Calculated properties

| Formula | Space group | System | Functional | Remark | Result | experimental value |
|---|---|---|---|---|---|---|
| B2 ScCu | Pm-3m | - | DFT-r2SCAN | - | total EPC strength λ 0.475; electron mean free path at 300 K 4.435 nm | - |
| CsCl-type RuGa | - | under 4.5 GPa pressure | DFT-r2SCAN | - | total EPC strength λ 0.419; electron mean free path at 300 K 6.591 nm | - |
| rock-salt tantalum carbide | Fm-3m | - | DFT-PBEsol | - | total EPC strength λ 0.763; electron mean free path at 300 K 4.737 nm | electron–phonon coupling constant 0.62 |
| L12 Ag3Mg | - | - | DFT-PBEsol | - | total EPC strength λ 0.180; electron mean free path at 300 K 29.08 nm | - |
| cubic Cu (copper) | Fm-3m | - | DFT-r2SCAN | - | total EPC strength λ 0.126; electron mean free path at 300 K 39.63 nm | electron–phonon coupling constant 0.13 (tunnelling) |
| CaLi | Pm-3m | - | DFT-PBEsol | - | total EPC strength λ 0.179; electron mean free path at 300 K 17.84 nm | - |
| body-centered cubic tungsten | - | - | DFT-r2SCAN | - | total EPC strength λ 0.257; electron mean free path at 300 K 19.27 nm | electron–phonon coupling constant 0.26 (femtosecond pump-probe reflectivity) |
| cubic BaLi | Pm-3m | - | DFT-r2SCAN | doubtful | total EPC strength λ 0.517 | - |